Formula; Space group; Case; Theory; Remark; Result
aqueous conversion of [Ni(OH)2(H2O)4]⁺ (octahedral, doublet) to [NiO(H2O)5]⁺ (octahedral, quartet); -; balanced by liquid water; ωB97M-V/SMD//B3LYP-D4 with 12 explicit outer waters and a learned potential's vibrations; "not checked against measurements; unsure by about 10 kJ/mol"; Gibbs energy change under standard-state conditions at 25 °C 0.0 kJ mol⁻¹
monoclinic HfO2; P21/c; Ni on Hf's site; G0W0 from r²SCAN + r²SCAN relaxation energies; "less sure for a partly filled d or f shell; a charge may not be stable; an unsure finite-size correction; the host's gap may be too narrow; not converged with the cell's size; not checked against measurements"; (3−/4−) transition level above the valence band 6.08 eV